When the reaction BuSH → SBu* + H* (by S-H scission, opening one of the surface's Si-O bonds; BuSH = butanethiol) on a-SiO₂ (4.1 Si-CH₃/nm²) (surface cell area 1.45 nm²) is calculated with optB88-vdW//r2SCAN+rVV10 (remark: r2SCAN+rVV10 missed its lab check on barriers; may include the release of crowding strain; one patch of a glass that a learned potential made; the slab may have a lower form), the barrier height measured from the adsorbed state is 1.29 eV and the transition-state energy referenced to the reactants at infinite separation is 0.49 eV.